DFT results

| formula | symmetry | theory | bare Drude plasma energy [eV] | smallest principal Drude plasma energy ħω_p [eV] | lowest-energy plasmon [eV] | solar-weighted absorptance of an optically thick sample [%] | luminous transmittance of a 10 nm thick film [%] | spectral width of the hyperbolic regime [eV] |
|---|---|---|---|---|---|---|---|---|
| Sn3Rh2NiScLa2 | Amm2 | r²SCAN | 2.97 | 2.46 | 13.73 | 46 | 21 | 0.00 |
| Zn3Cu4Ti | P4/mmm | r²SCAN | 4.42 | 4.00 | 13.88 | 41 | 23 | 0.00 |